At the DFT (r2SCAN) level, Mn4NbHf3 (space group Pmmm) shows a mean Bader charge (Hf) of 1.03 e, a mean Bader charge (Nb) of 0.34 e and a mean Bader charge (Mn) of -0.86 e.
At the r2SCAN shifted to the HSE06 gap+SOC level, ZnHgTe2 (space group Pna21) shows a refractive index at 589 nm (along a) of 3.31, a refractive index at 589 nm (along b) of 3.35 and a refractive index at 589 nm (along c) of 3.38.
At the DFT (r2SCAN) level, In3MgNa4 (space group P-4m2) shows a mean Bader charge (Na) of 0.77 e, a mean Bader charge (Mg) of 0.90 e and a mean Bader charge (In) of -1.32 e.
At the DFT (r2SCAN) level, MgCu2Zn3 (space group Cmcm) shows a colour CIELAB (L*) of 91, a colour CIELAB (a*) of -1, a colour CIELAB (b*) of 3 and a colour CIELAB (C*) of 3.
According to DFT (r2SCAN), Y3Co2Al5 (space group P4/mbm) has a volume of 19 Å³ per atom.
According to DFT (r2SCAN), AuY2C (space group P63/mmc) has a states at the Fermi level of 0.64 per eV per atom.
At the hybrid DFT (HSE06) level, Li4InBr5 (space group P3m1) shows a theoretical band gap of 2.1 eV.
At the DFT (r2SCAN) level, Pt2Hf2Sc (space group P4/mbm) shows a theoretical band gap with spin-orbit coupling of 0.00 eV.
According to DFT (r2SCAN), MgZrAu4 (space group C2/m) has a volume of 18 Å³ per atom.
At the r2SCAN+U+rVV10 level, TiPaCl6 (space group C2/m) shows a field gradient Vzz (Ti) of -4.93 ×10²¹ V/m², a field gradient's asymmetry (Ti) of 0.40, a quadrupole coupling size (Ti) of 29.4 MHz and a highest NQR line (Ti) of 6.20 MHz.
According to DFT (r2SCAN), InAg4P10 (space group R3m) has a mean Bader charge (Ag) of 0.13 e, a mean Bader charge (In) of 0.79 e and a mean Bader charge (P) of -0.13 e.
At the DFT (r2SCAN) level, Ir4MnLa2Si3 (space group P-4m2) shows a nearest neighbours (Ir–Si) of 2.44 Å, a nearest neighbours (Mn–Ir) of 2.50 Å and a nearest neighbours (La–Ir) of 3.18 Å.
At the DFT (r2SCAN) level, RuNi2Ta (space group P4/mmm) shows a sizes of spin moments (with spin-orbit coupling, Ni) of 0.27 μB and a net spin moment (with spin-orbit coupling) of 0.55 μB per formula unit.
At the DFT (r2SCAN) level, PdLaGe2 (space group Immm) shows a permittivity at 633 nm (ε1) of 1.4 and a permittivity at 633 nm (ε2) of 18.
According to DFT (r2SCAN), La2Pt4GeSi3 (space group P-4m2) has an interband ε2 (0.5 eV) of 48, an interband ε2 (0.75 eV) of 37, an interband ε2 (1 eV) of 32, an interband ε2 (1.25 eV) of 24, an interband ε2 (1.5 eV) of 18 and an interband ε2 (2 eV) of 12.
According to DFT (r2SCAN), Be3Cs2S4 (space group Ibam) has a field gradient Vzz (Cs) of -9.38 ×10²¹ V/m², a field gradient's asymmetry (Cs) of 0.16, a quadrupole coupling size (Cs) of 0.778 MHz, a highest NQR line (Cs) of 0.166 MHz, a field gradient Vzz (S) of 3.35 ×10²¹ V/m² and a field gradient's asymmetry (S) of 0.81.
At the DFT (r2SCAN) level, Sn6In2Sr (space group Cmmm) shows a field gradient Vzz (Sr) of 6.88 ×10²¹ V/m², a field gradient's asymmetry (Sr) of 0.24, a quadrupole coupling size (Sr) of 50.7 MHz, a highest NQR line (Sr) of 8.42 MHz, a field gradient Vzz (In) of -1.97 ×10²¹ V/m² and a field gradient's asymmetry (In) of 0.32.
At the DFT (r2SCAN) level, ZnNb5B2 (space group I4/mcm) shows a unscreened plasma energy of free electrons of 3.11 eV, a least unscreened plasma energy over polarisations of 3.05 eV, a lowest plasmon of 20.74 eV, a sunlight absorbed by an opaque piece of 42 %, a daylight through a 10 nm film of 21 % and a width of hyperbolic range of 0.00 eV.
At the DFT (r2SCAN) level, Sn6CaSr (space group P4/mmm) shows a nearest neighbours (Ca–Sn) of 3.35 Å, a nearest neighbours (Sn–Sn) of 3.35 Å and a nearest neighbours (Sr–Sn) of 3.40 Å.
At the DFT (r2SCAN) level, PaNiTlS3 (space group Cmcm) shows a nearest neighbours (Ni–S) of 2.25 Å, a nearest neighbours (Pa–S) of 2.65 Å and a nearest neighbours (Tl–S) of 3.27 Å.
At the DFT (r2SCAN) level, cobalt digermanide (CoGe2) (space group Pnnm) shows a volume of 15 Å³ per atom.
According to DFT (r2SCAN), AuIrZr2 (space group Amm2) has a plasma frequency of 3.47 eV, a rms Fermi velocity of 3.97 ×10⁵ m/s, a resistivity times mean free path of 17.5 ×10⁻¹⁶ Ω m², a lowest plasma frequency of 3.17 eV, a highest plasma frequency of 3.75 eV and a resistivity times mean free path along best axis of 14.8 ×10⁻¹⁶ Ω m².
At the DFT (r2SCAN) level, AgHoSe2 (space group P212121) (remark: 4f levels left out) shows an energy above hull of 8 meV/atom and a density of 7.28 g/cm³. Experimentally, it has a density of 7.17 g/cm³ (orthorhombic, AgErSe2 type, X-ray).
According to DFT (r2SCAN), ZrPdZn2 (space group Pmmn) has a shear modulus of 40.7 GPa, a Young's modulus of 110 GPa, a Poisson ratio of 0.35, a density of 8.57 g/cm³, a hydrostatic bulk modulus of 125 GPa and a universal anisotropy index of 3.1.
According to r2SCAN+rVV10, AcCs3O3 (space group Imma) has an electrons per atom (filled shells, Cs 5p) of 5.9, a band centre from the valence band top (filled shells, Cs 5p) of -8.72 eV, an electrons per atom (filled shells, Ac 6d) of 1.3, a band centre from the valence band top (filled shells, Ac 6d) of -1.56 eV, an electrons per atom (filled shells, Ac 5f) of 0.5 and a band centre from the valence band top (filled shells, Ac 5f) of -1.56 eV.
According to DFT (r2SCAN), SnCu2Ca5 (space group I4/mcm) has a mean interband ε2 from 800 to 2500 nm of 31.
At the DFT (r2SCAN) level, In4YSr3 (space group P4/mmm) shows a states at the Fermi level of 0.55 per eV per atom.
At the DFT (r2SCAN) level, Sc4CoRu3 (space group I4/mmm) shows a volume of 16 Å³ per atom.
According to r2SCAN+rVV10, Rb2AgBi (space group Cmcm) has an elastic constant (C11) of 34.4 GPa, an elastic constant (C12) of 9.6 GPa, an elastic constant (C13) of 6.2 GPa, an elastic constant (C22) of 29.9 GPa, an elastic constant (C23) of 17.0 GPa and an elastic constant (C33) of 25.3 GPa.
At the DFT (r2SCAN) level, TiYBO5 (space group C2/c) shows a mean Bader charge (Y) of 2.28 e, a mean Bader charge (Ti) of 2.37 e, a mean Bader charge (B) of 2.42 e and a mean Bader charge (O) of -1.41 e.
According to DFT (r2SCAN), V5GaC2 (space group Immm) has a states at the Fermi level of 0.39 per eV per atom.
According to DFT (r2SCAN), Al2AuSc (space group Cmcm) has a plasma frequency of 4.55 eV, a rms Fermi velocity of 5.56 ×10⁵ m/s, a resistivity times mean free path of 14.8 ×10⁻¹⁶ Ω m², a lowest plasma frequency of 2.90 eV, a highest plasma frequency of 5.77 eV and a resistivity times mean free path along best axis of 10.2 ×10⁻¹⁶ Ω m².